rev-vdW-DF2 run on carbon interstitial in the subsurface region of Ru(10-10), 1.4 C atoms/nm², lowest-energy site 2.15–4.3 Å below the surface finished: maximum relaxation distance of any host atom = 0.16 Å, energy penalty for host lattice deformation = 0.72 eV
rev-vdW-DF2 run on phosphorus atom adsorbed on the (110) surface of rhodium, P coverage 1.6 atoms/nm², lowest-energy site finished: maximum relaxation distance of any host atom = 0.13 Å, energy penalty for host lattice deformation = 0.17 eV
rev-vdW-DF2 run on the transition state for diffusion of C into the Ni/Si-terminated NiSi(111) surface, axes b < a < c, 1.3 C atoms/nm², between its most stable site on the surface and that up to 2.15 Å deep (remark: the saddle leads to a state with a displaced host atom) finished: maximum relaxation distance of any host atom = 1.10 Å, energy penalty for host lattice deformation = 1.27 eV
rev-vdW-DF2 run on subsurface interstitial Si under the Ir(111) surface, 1.7 Si atoms/nm², most stable site 2.15 to 4.3 Å deep (remark: metastable, as a structure with a displaced host atom lies over 1 eV lower) finished: maximum relaxation distance of any host atom = 0.44 Å, energy penalty for host lattice deformation = 3.74 eV
rev-vdW-DF2 run on subsurface interstitial F under the Si-terminated C54-TiSi2(111) surface, axes a < b < c, the most weakly bound atom of an adsorbed layer of 10.3 F atoms/nm² (7 per cell), with the others left on the surface, most stable site up to 2.15 Å deep (remark: the clean surface is partly reconstructed; the layer reconstructs the surface, and other reconstructions may be lower) finished: maximum host-atom displacement induced by all F atoms in the cell = 2.16 Å, energy cost of the host-lattice distortion caused by all F atoms in the cell together = 4.43 eV
rev-vdW-DF2 run on adatom of boron on the Al3Sc(111) surface terminated by a mixed aluminum–scandium layer, B coverage 1.1 atoms/nm², lowest-energy site finished: maximum relaxation distance of any host atom = 0.40 Å, energy penalty for host lattice deformation = 0.63 eV
rev-vdW-DF2 run on the transition state for diffusion of C into the Si-terminated TaSi2(10-12) surface, 1.0 C atoms/nm², between its most stable site on the surface and that up to 2.15 Å deep finished: maximum relaxation distance of any host atom = 1.03 Å, energy penalty for host lattice deformation = 0.88 eV
rev-vdW-DF2 run on subsurface chlorine occupying an interstitial position in Si-terminated tetragonal WSi2(112), 1.2 Cl atoms/nm², lowest-energy site 2.15–4.3 Å below the surface (remark: metastable, as a structure with a displaced host atom lies lower) finished: maximum relaxation distance of any host atom = 0.62 Å, energy penalty for host lattice deformation = 4.84 eV
rev-vdW-DF2 run on subsurface interstitial N under the Mo(110) surface, 1.8 N atoms/nm², most stable site 2.15 to 4.3 Å deep finished: maximum relaxation distance of any host atom = 0.51 Å, energy penalty for host lattice deformation = 1.51 eV
rev-vdW-DF2 run on subsurface interstitial H under the Al-terminated γ-TiAl(110) surface, indices of the four-atom cell, 1.5 H atoms/nm², most stable site up to 2.15 Å deep finished: maximum relaxation distance of any host atom = 0.08 Å, energy penalty for host lattice deformation = 0.04 eV
rev-vdW-DF2 run on Al-terminated θ-CuAl2(001) with subsurface interstitial O, O coverage 5.5 atoms/nm² (4 per cell), most weakly bound atom at its most stable subsurface site within 2.15 Å of the surface, the rest staying adsorbed finished: maximum host-atom displacement induced by all O atoms in the cell = 0.69 Å, energy cost of the host-lattice distortion caused by all O atoms in the cell together = 0.84 eV
rev-vdW-DF2 run on oxygen interstitial in the subsurface region of Cu(100), 1.7 O atoms/nm², lowest-energy site 2.15–4.3 Å below the surface finished: maximum relaxation distance of any host atom = 0.30 Å, energy penalty for host lattice deformation = 0.79 eV